Task: estimate the PBEsol result for the band of the symmetric N-C stretch of CH3 bonded to N (2 modes per cell) at the reacting site after the step O-H* + HfCp(NMe2)3 → O-Hf(C5H5)(NMe2)2* + HNMe2 on α-cristobalite SiO2(101) surface with 4.9 single silanol groups per nm² (lateral cell size 1.6 nm²) (remark: the product may have lower forms).
Answer: mean internuclear distance r of the bonds taking part in the stretch 1.457 angstrom

Q: What does r²SCAN+rVV10 give for the band of the symmetric B-Cl stretch of Cl bonded to B (mixed with the Si-B stretch of B bonded to two Cl and Si; motion of the slab's own bonds; the lower in wavenumber of 2 such; one mode per cell) at the reacting site after the step Si-H* + BCl3 → Si-BCl2* + HCl on H/Si(100)-(2×1) at 1 ML coverage (one H on each dimerized Si) (lateral cell size 1.2 nm²) (remark: the product may have lower forms)?
A: The mean internuclear distance r of the bonds taking part in the stretch is 1.750 angstrom and the longitudinal Cartesian force constant between the bonded atoms is 17.1 eV/Å².

Task: estimate the rev-vdW-DF2 result for the band of the O-H stretch of weakly hydrogen-bonded OH bonded to two La (one mode per cell) at the reacting site before the step O-H* + HfCl4 → O-HfCl3* + HCl on hydroxylated h-La2O3(0001) slab carrying 10.0 OH groups per nm² (lateral cell size 1.2 nm²) (remark: one of several forms of this termination).
Answer: mean internuclear distance r of the bonds taking part in the stretch 0.972 angstrom

Task: estimate the PBEsol result for the band of the antisymmetric Hf-O stretch of O bonded to two Hf and Mo (one mode per cell) at the reacting site before the step O-MoF5* + H2O → O-MoF4(OH)* + HF (earlier: MoF6 binds at O-H and loses F as HF) on OH-covered monoclinic HfO2(-111) (2.3 terminal OH nm⁻², 2.3 bridging OH nm⁻²) (lateral cell size 1.3 nm²) (remark: other bonds also changed, which the equation doesn't show).
Answer: mean internuclear distance r of the bonds taking part in the stretch 2.156 angstrom

Q: What does r²SCAN+rVV10 give for the band of the C-C stretch of CH3 bonded to C (mixed with the rock of CH3 bonded to C; the higher in wavenumber of 2 such; one mode per cell) at the reacting site after the step AlMe2(OiPr) → AlMe(OiPr)* + Me* on bare Ru(0001) (1.0 nm² cell) (remark: the product may have lower forms)?
A: The mean internuclear distance r of the bonds taking part in the stretch is 1.516 angstrom, the longitudinal Cartesian force constant between the bonded atoms is 18.3 eV/Å² and the participation of the named motion in the band is 56 %.

Task: estimate the PBEsol result for the band of the symmetric N-H stretch of NH2 bonded to Hf and N (one mode per cell) at the reacting site after the step N-HfCl3* + N2H4 → N-HfCl2(NHNH2)* + HCl (earlier: HfCl4 binds at N-H and loses Cl as HCl) on β-Si3N4(0001) covered with NH2 (6.0 nm⁻²) and NH (6.0 nm⁻²) (lateral cell size 1.5 nm²) (remark: the product may have lower forms).
Answer: mean internuclear distance r of the bonds taking part in the stretch 1.027 angstrom

Q: What does PBEsol give for the band of the C-C stretch of CH bonded to two C and Rh (mixed with the bend of CH bonded to two C and Rh; the highest in wavenumber of 3 such; 2 modes per cell) at the reacting site after the step RuCp2 → Ru(C5H5)* + C5H5* on pristine Rh(111) (lateral cell size 1.0 nm²) (remark: the product may have lower forms)?
A: The mean internuclear distance r of the bonds taking part in the stretch is 1.463 angstrom.

Q: What does r²SCAN+rVV10 give for the band of the symmetric C-H stretch of CH3 bonded to two Zn (one mode per cell) at the reacting site after the step AlMe2* → AlMe* + Me* (earlier: AlMe3 monomer dissociates at its bond to Me) on bare amorphous-InGaZnO4 surface (lateral cell size 1.2 nm²) (remark: one small patch, and a learned potential made the glass; the product may have lower forms)?
A: The mean internuclear distance r of the bonds taking part in the stretch is 1.098 angstrom and the longitudinal Cartesian force constant between the bonded atoms is 29.3 eV/Å².

Q: What does PBEsol give for the band of the symmetric Ru-Al stretch of Al bonded to eight Al and Ru (mixed with the motion of the slab's own bonds; one mode per cell) at the reacting site after the step RuCp2 → Ru(C5H5)* + C5H5* on pristine Al(111) (lateral cell size 1.1 nm²) (remark: the product may have lower forms)?
A: The mean internuclear distance r of the bonds taking part in the stretch is 2.379 angstrom.

Task: estimate the r²SCAN+rVV10 result for the band of the Ga-N stretch of N bonded to two C and Ga (mixed with the skeletal bend at N bonded to two C and Ga; the higher in wavenumber of 2 such; one mode per cell) at the reacting site after the step SiMe3(NMe2) → SiMe3* + NMe2* on bare (110) facet of GaAs (lateral cell size 1.4 nm²) (remark: the product may have lower forms).
Answer: mean internuclear distance r of the bonds taking part in the stretch 1.873 angstrom, longitudinal Cartesian force constant between the bonded atoms 14.1 eV/Å² and participation of the named motion in the band 50 %

Task: estimate the r²SCAN+rVV10 result for the band of the O-H stretch of hydrogen-bonded OH bonded to two Zr (one mode per cell) at the reacting site before the step O-H* + O-HfCl3* → (O)2HfCl2* + HCl (earlier: HfCl4 binds at O-H and loses Cl as HCl) on hydroxylated monoclinic ZrO2(-111), with 4.5 bridging OH per nm² (1.3 nm² cell).
Answer: mean internuclear distance r of the bonds taking part in the stretch 0.969 angstrom, longitudinal Cartesian force constant between the bonded atoms 45.0 eV/Å² and H-bond length d(H···Cl) 2.19 angstrom

Q: What does PBEsol give for the band of the Al-O stretch of OH bonded to two Al (one mode per cell) at the reacting site after the step O-H* + SiMe3Cl → O-SiMe3* + HCl on hydroxylated α-Al2O3(0001), with 15.3 bridging OH per nm² (1.4 nm² cell) (remark: the product may have lower forms)?
A: The mean internuclear distance r of the bonds taking part in the stretch is 1.815 angstrom.